Computed values

At the TASK level, N at the O site near the GaN(0001) interface with Al2O3 on top (2.7 Å into the amorphous Al2O3 from interface 1, the Ga face, (0001), of GaN against Al2O3, at a site bonded to 3 Al) (remark: one site in one model; one charge is only metastable; the glass itself may hold the carrier; includes a wider rearrangement of the stack; not converged with the cell's size; the same calculation in HSE06 missed its lab check) shows a (+1/0) charge transition level above the VBM of GaN of -0.49 eV.